[r2SCAN ΔSCF] 4H-SiC, Ge(Si) defect, 4H polytype, charge 0, on the Si site with 4 C at 1.89 to 1.90 Å, atom: C with 3 Si at 1.87 to 1.88 Å and 1 Ge at 1.96 Å, 2.0 Å from the defect (remark: such values missed their lab check): core-level C 1s binding-energy shift (relative to the same site in the perfect crystal) = 0.04 eV, core-level C 1s binding-energy shift (relative to the mean over C's sites in the perfect crystal) = 0.07 eV, initial-state part of the C 1s shift (relative to the same site in the perfect crystal) = 0.13 eV, final-state (screening) part of the C 1s shift (relative to the same site in the perfect crystal) = -0.09 eV
[r²SCAN] NiSi (Pnma), freestanding (010) thin film (t = 1.17 nm), thickness: 7 atomic layers, top-side adsorbate: ordered F at 3.5 atoms/nm², temperature: 300 K, transport direction: [001] (remark: not checked against measurements): ballistic conductance per width (Fermi level shifted by -0.2 eV) = 5.64 G₀/nm, ballistic conductance per width (Fermi level shifted by -0.1 eV) = 6.14 G₀/nm, ballistic conductance per width (Fermi level shifted by +0.1 eV) = 6.36 G₀/nm, ballistic conductance per width (Fermi level shifted by +0.2 eV) = 5.38 G₀/nm
[LDA] w-ZnO:Mg with Mg at 75% of cation sites, 0 GPa, Mg₃₆Zn₁₂O₄₈ quasirandom supercell, single configuration (remark: not checked against measurements): electromechanical coupling kt² = 24.1 %
[DLPNO-CCSD(T)/CBS//B3LYP-D4 plus ωB97M-V/SMD solvation] the aqueous cleavage of the Si-N bond of Si(NH2)3-NH2 (a cluster model of silicon nitride) by HF2⁻, 3 further explicit waters, etchant at 1 mol/L, associative path (remark: this method missed its lab check; the change with temperature is unreliable; ωB97M-V's Si-N barriers are far below those from measured etch rates): log10 of the Eyring rate per bond in s⁻¹ (80 °C, 1 mol/L of etchant) = 5.7
[r2SCAN+rVV10] polar orthorhombic Hf₀.₅Zr₀.₅O₂ (space group 29) with cation-site Gd at 6.25% and compensating O vacancies on 1.56% of the O sublattice, film orientation (001), biaxial strain 0%, alloy model: one Hf₁₅Zr₁₅Gd₂O₆₃ SQS, domain state: single, tensor axes: 1 = long axis, 3 = P direction from the fluorite reference (remark: not checked against measurements): piezoelectric constant e33 = -1.51 C/m², piezoelectric constant e31 = -1.37 C/m², piezoelectric constant e32 = -1.63 C/m², piezoelectric constant e15 = -0.20 C/m², piezoelectric constant e24 = 0.65 C/m²
[PBE0-D3(BJ)//ωB97X-D3(BJ)] gas-phase dissociative ionization e⁻ + FeCpEt(CO) → FeCp(CO)⁺ + C2H5 + 2 e⁻ (remark: not checked against measurements; a ground state's spin is unsure): thermochemical threshold energy at 0 K = 8.51 eV
[r2SCAN on r2SCAN+rVV10 geometries] bare AlN(10-10), surface N atom (bonded to 3 Al, and to Mo of the adsorbate; 0.1 Å above the adsorbate-free surface's top heavy atom) beside reacted MoO2Cl2 (split into ClMoO2 (on Al and N) and Cl (on Al)), coverage 1.08 per nm² (remark: other products may be lower): Bader charge of N (ground state) = -2.13 e, Bader charge of N (with the core hole, counting its charge) = -1.66 e
[r2SCAN+rVV10] bare ruthenium(0001), reaction Ru(dmbd)(CO)3 → C9H9O3Ru* + H* (by C-H scission; Ru(dmbd)(CO)3 = tricarbonyl(2,3-dimethylbutadiene)ruthenium) at a full inhibitor layer of acetic acid (bound by AcOH → C2H3O2* + ½ H2; 7.6 per nm²), less one molecule per cell,, A = 1.57 nm² per cell: reacting C-H distance at the transition state = 1.91 Å, reacting H-Ru distance at the transition state = 1.84 Å, reacting C-Ru distance at the transition state = 3.29 Å
[r2SCAN+rVV10] Zr₂Al₂O₇ (amorphous), one He atom, most stable site in a single supercell, center 2.18 Å from the nearest unperturbed host atom, shortest guest–host distance d(He–O) = 2.32 Å, static (remark: a learned potential made the glass): harmonic wavenumber of the guest with the glass held still (highest mode) = 530 cm-1, harmonic wavenumber of the guest with the glass held still (2nd highest mode) = 360 cm-1, harmonic wavenumber of the guest with the glass held still (3rd highest mode) = 160 cm-1
[rev-vdW-DF2] Ta in place of one Si atom 3.1 Å below the Ni-terminated δ-Ni2Si(100) surface, axes b < a < c (remark: this method missed its lab check on pure metals; the clean slab may be magnetic): substitution energy (Ta taken from solid Ta, Si returned to solid Si) = 1.56 eV
[harmonic transition-state theory on RPBE//rev-vdW-DF2] SiH₄* → SiH₃* + H* on Si-terminated C54-TiSi₂(111) with 7.3 Cl/nm² preadsorbed, in-plane cell area 1.36 nm² (remark: the layer has a lower arrangement that the search missed; the surface itself rearranges; counts from the reactant's rearranged layer; the top may be too high, as its layer is in a higher form than the reactant's; may include a further rebuilding of the surface; any barrier to entering the layer is left out): log10 of the reaction probability per collision from the gas (300 °C, if the layer doesn't block it) = -13.0
[r²SCAN] amorphous In-Ga-Zn-O (In:Ga:Zn = 4:2:3), Zn atom (bonded to 4 O; to 5 O without the defect; 3.52 Å from the defect) at interstitial H (charge +1; as a hydroxyl; nearest metals In at 2.6 Å, In at 2.7 Å, Zn at 2.9 Å, In at 3.2 Å and In at 3.3 Å) (remark: such values missed their lab check; a learned potential made the glass): quadrupole coupling C_Q of ⁶⁷Zn = -28.3 MHz, field-gradient asymmetry η = 0.75
[B2GP-PLYP-D3(BJ)//ωB97X-D3(BJ)] gaseous Mo(dmae), name: (2-dimethylaminoethoxo)molybdenum (remark: not checked against measurements): vertical ionization energy = 5.62 eV, adiabatic ionization energy = 5.22 eV
[r²SCAN] one N atom replacing one O atom in amorphous In-Ga-Zn oxide (In:Ga:Zn atomic ratio 4:1:1), charge -1, as a nitride ion, with N bonded to Ga at 1.89 Å, Zn at 2.03 Å, In at 2.18 Å, In at 2.23 Å (remark: a learned potential made the glass): highest harmonic wavenumber of the defect's atoms, with the host held = 609 cm-1, Bader charge of that N = -1.60 e
[HSE06 ΔSCF on r2SCAN geometries] a-Ga₂O₃, O atom (neighbours Ga at 1.88 Å (which has 5 O), Ga at 1.94 Å (5 O), Ga at 1.96 Å (5 O); 2.52 Å from the defect) at interstitial H (charge -1; as H on metal; nearest metals Ga at 1.6 Å, Ga at 2.1 Å, Ga at 2.8 Å, Ga at 2.8 Å and Ga at 3.5 Å) (remark: not checked against measurements; a learned potential made the glass; usually not the lowest form at this charge; without the cell's charged background, about 0.2 eV higher per unit of positive charge): core-level O 1s binding-energy shift (relative to its element's mean in the defect-free film) = -0.73 eV
[RPBE ΔSCF on r2SCAN+rVV10 geometries] bare (100) face of TiN, C atom (bonded to O and Ru; one of 2 alike) of intact adsorbed tricarbonyl(1,3-cyclohexadiene)ruthenium, surface coverage 0.86 nm⁻² (remark: its lab check passed, but had no case like this): core-level C 1s binding energy (from the Fermi level, calibrated to one measured line) = 286.09 eV
[RPBE//r2SCAN+rVV10] a-Al₂O₃ (7.2 F/nm²), etch step *AlF2 + *O + HF(g) + H2O(g) → *AlF2-F + *O-H + H2O(g) (HF splitting its H-F bond over AlF2 and O, with H2O as the proton's relay), starting site geometry: one Al bound to F (1.65 Å), F (1.72 Å), O (1.79 Å) and O (1.82 Å), cell area: 1.11 nm² (remark: not checked against measurements; one patch of a glass that a learned potential made; one site of one small amorphous model; the surface is metastable, as it has a lower form): co-adsorption energy of both molecules before reaction (negative if bound) = -1.53 eV
[PBE0-D3(BJ) on r2SCAN+rVV10 geometries] organosilicate glass (SiCOH) with two methyl groups to three Si (modelled as Si27C18O45H54), one HCl molecule, at one cell's lowest site, centred 2.92 Å from the nearest atom of the undisturbed glass, closest contact H to O 1.91 Å (remark: not checked against measurements; the glass is a bond-switching model): solution energy (from the free gas, negative if bound) = -0.41 eV
[r2SCAN-D4//PBE0-D3(BJ)] gas-phase reaction GaBr3(thf) → GaBr3 + THF, thf: tetrahydrofuran (remark: this method missed its lab check): bond dissociation enthalpy at 298 K = 105.9 kJ/mol
[r2SCAN+rVV10] orthorhombic (Pca2_1) HfO₂(001) ferroelectric capacitor with Al(111) electrodes at zero bias, monodomain ferroelectric 8 cation layers thick, fcc Al strained to be commensurate with it, sharp interfaces, zero of polarization at cubic fluorite (remark: this method missed its lab check; the electrode is strained by up to 7.3%; includes any change in the interface's bonding): change in the electron barrier on polarization switching (pointing away from the electrode minus toward it) = -0.05 eV, change in the electron barrier on polarization switching (pointing away from the electrode minus toward it, scaled to a thick film) = -0.05 eV, effective screening length = -0.004 Å
[HSE06 ΔSCF] simulation model 2 of a non-crystalline SiO₂ layer over non-crystalline InGaZnO₄, O atom (bonded to 1 Ga at 1.96 Å, 2 Zn at 1.98 to 2.12 Å and 1 In at 2.09 Å; 2.9 Å from the defect's centre; 2.8 Å into the amorphous InGaZnO4 from the interface) at an O vacancy with added 2 F (charge 0; 2.0 Å into the amorphous InGaZnO4 from the interface) in a stack (remark: atoms' shifts narrowly missed their lab check; one small model of the interface): core-level O 1s binding-energy shift (relative to the same atom without the defect) = -0.42 eV
[r2SCAN ΔSCF on r2SCAN+rVV10 geometries] silanol-terminated SiO₂ (α-cristobalite, (101) face) with 4.9 single ≡Si–OH sites per nm², Si atom (in Cl2H2NSi; bonded to N and 2 Cl, and to O of the surface) of the adsorbed product of the step O-SiCl3* + NH3 → O-SiCl2(NH2)* + HCl (earlier: SiCl4 binds at O-H and loses Cl as HCl), surface coverage 0.61 nm⁻² (remark: not checked against measurements; the product may have lower forms): core-level Si 2p3/2 binding-energy shift (relative to Si bonded to 4 Cl in gaseous SiCl4) = -1.22 eV, initial-state part of the Si 2p3/2 shift (relative to Si bonded to 4 Cl in gaseous SiCl4) = -0.88 eV, final-state (screening) part of the Si 2p3/2 shift (relative to Si bonded to 4 Cl in gaseous SiCl4) = -0.34 eV
[RPBE] O at the Cu(111)/Ru(0001) coincidence interface, areal solute density 1/0.72 nm⁻², commensurate 13:12 surface cells, θ = 16.1°, ε(Ru) = -2.7%, -2.7% (remark: the same calculation in r2SCAN missed its lab check; an idealized interface, with no sites tried inside the Ru; the conductor would break within itself first): Rice-Wang change in the work of separation per solute atom (negative if embrittling) (solute on the Ru fracture surface) = -2.14 eV
[r2SCAN+rVV10] isolated Cs atom on defective free-standing ML 1H-WS₂ (one V_S, upper S sublayer), adsorption from the upper side, 80 sheet atoms per supercell: highest filled level relative to the vacuum (on the atom's side) = -4.02 eV, lowest empty level relative to the vacuum (on the atom's side) = -3.44 eV
[r2SCAN-D4//ωB97X-D3(BJ)] gas-phase dissociative electron attachment e⁻ + GaMe2(OiPr) → GaMe(OiPr)⁻ + CH3 (remark: not checked against measurements): thermochemical threshold energy at 0 K = 1.52 eV
[transition-state theory on HSE06-D3(BJ)//r2SCAN+rVV10] a-HfO₂ with a surface OH coverage of 6.7 per nm², reaction O-H* + MoCl5 → O-MoCl4* + HCl at a full inhibitor layer of aniline (bound by aniline + OH* → C6H6N* + H2O; 4.2 per nm²), surface cell area 1.19 nm², p = 10 Pa (remark: not checked against measurements; one patch of a glass that a learned potential made; the adsorbed precursor is ionized, so this holds only at about one per cell; with estimated vibrations): log10 of the rate constant of the reaction from the adsorbed state in s⁻¹ (400 °C) = -6.3
[RPBE] MoSi₂ (I4/mmm), C11b phase, pure shear stress on the (110) plane in the [11̄1] direction (remark: not checked against measurements): engineering shear strain at the peak stress = 24.5 %
[r²SCAN] amorphous InGaZnO₄ cooled from the melt at 3 K/ps, In atom (neighbours O at 2.13, 2.24, 2.25, 2.33 and 2.35 Å; H at 1.85 Å; nearest metal Ga at 3.10 Å; 1.85 Å from the defect) at an O vacancy holding one H (charge +1; as H on metal; the missing O was bonded to 3 In; nearest metals In at 1.9 Å, In at 2.2 Å, In at 2.3 Å, Ga at 2.9 Å and Ga at 3.5 Å) (remark: such values missed their lab check, which had only other elements; a learned potential made the glass): quadrupole coupling C_Q of ¹¹⁵In = -228 MHz, field-gradient asymmetry η = 0.79
[RPBE] adsorbed tin cluster of 5 atoms on clean distorted cubic TaN(100), most stable cluster geometry obtained, surface reaction not included (remark: the same calculation in r2SCAN+rVV10 missed its lab check; a soft, vacancy-free slab, unlike the real crystal): binding energy per atom against isolated adatoms (positive if bound) = 0.13 eV, energy to detach one atom as an isolated adatom = 0.40 eV, binding energy per atom against free atoms (positive if bound) = 2.79 eV, energy to split into adsorbed clusters of 3 and 2 atoms = 0.57 eV
[r2SCAN+rVV10 on rescaled rev-vdW-DF2 geometries] Mo in place of one Si atom in the top plane of the Si-terminated TaSi2(10-12) surface, Mo relaxes off the site (remark: the same calculation in rev-vdW-DF2 missed its lab check on pure metals): substitution energy (Mo taken from solid Mo, Si returned to solid Si) = 2.55 eV, segregation energy (from the like site 4.2 Å deep, negative if this site is favored) = 0.32 eV
[HSE06 on r2SCAN+rVV10 geometries] Ce-substituted HfO₂ with the tetragonal P42/nmc structure and an Ce cation fraction of 3.12%, 0 GPa, Hf₃₁CeO₆₄ quasirandom supercell, single configuration (remark: not checked against measurements): theoretical band gap (counting any defect levels) = 4.3 eV
[r²SCAN] Si₃Ge:B (P-4m2, [B] = 2.5×10²⁰ cm⁻³, 0.694% of Si sites), ordered alloy, periodic array of neutral dopants, site beside 4 Si, at the undoped r2SCAN lattice, site symmetry -42m, no spin-orbit coupling (remark: the same calculation in HSE06 missed its lab check; another form is close in energy, and other methods may prefer it): theoretical change in the band gap (undoped host with as many holes in jellium) = 0.005 eV, optical effective mass (undoped host with as many holes in jellium) = 0.317 m_e, unscreened plasma energy (undoped host with as many holes in jellium) = 1.04 eV